Computed values

CdC6O2N10H8 (Fdd2, orthorhombic) by r2SCAN+rVV10 → bulk modulus 17 GPa
AcCaZn2 (Fm-3m, cubic) by DFT-r2SCAN → bulk modulus 41 GPa
C2TaV (R-3m, rhombohedral) by DFT-PBEsol → bulk modulus 328 GPa
AsMnNi6 (P4/mmm, tetragonal) by DFT-r2SCAN → bulk modulus 191 GPa